| Crystal | Symmetry | Method | Result |
|---|---|---|---|
| WCr4 | I4/m | HSE | DOS near E_F (about ±0.4 eV) 0.433 states/eV per atom |
| Mg3ZnPt6Si2 | R3m | PET-OMAD-S (machine-learned potential) | atomic volume 15.7 A^3/atom |